We ran r2SCAN+rVV10 on KNiAs (P4/nmm) and found that its ρ_calc is 3.54 g/cm3, its atomization energy per atom is 3.35 eV/atom and its DOS(EF) is 0.806 per eV per atom.
We ran PBE+U on MnTeO4 (I41md) and found that its ρ_calc is 5.57 g/cm3 and its DOS(EF) is 0.23 per eV per atom.